Computed values

crystal  space group  functional  maximum local spin moment [μB]  median energy of optical excitations [eV]
rhombohedral KOsF6  R-3, No. 148  SOGGA  2.159  9.061